Within DFT (r2SCAN), zinc-site chromium (CrZn) in indium gallium zinc oxide (R3m, no. 160) is found to have a m_loc(Cr), q = +1, PAW-sphere projection of 2.59 μ_B.
Interstitial Cr in h-BN (P63/mmc) was studied in r²SCAN+rVV10 (remark: a lower state may be missing), where its m_loc(Cr), q = -1, PAW-sphere projection equals 2.58 μ_B.
Germanium-site chromium (CrGe) in cristobalite-like germanium diselenide (I-42d, no. 122) was studied in r²SCAN+rVV10, where its m_loc(Cr), q = -1, PAW-sphere projection equals 2.73 μ_B and its m_loc(Cr), q = -2, PAW-sphere projection equals 3.25 μ_B.
Within DFT (r2SCAN), hafnium-site chromium (CrHf) in baddeleyite-type hafnium oxide is found to have a m_loc(Cr), q = 0, PAW-sphere projection of 1.94 μ_B, a m_loc(Cr), q = -1, PAW-sphere projection of 2.66 μ_B and a m_loc(Cr), q = -2, PAW-sphere projection of 3.31 μ_B.
Silicon-site chromium (CrSi) in 4H-silicon carbide (2b site, CN = 4 (C), d_avg = 1.89 Å) was studied in DFT (r2SCAN), where its m_loc(Cr), q = -1, PAW-sphere projection equals 2.38 μ_B.
Within DFT (r2SCAN), Cr on Zr's site in ZrO2 (P42/nmc) (remark: a lower state may be missing; this charge state isn't settled) is found to have a m_loc(Cr), q = -4, PAW-sphere projection of 3.36 μ_B.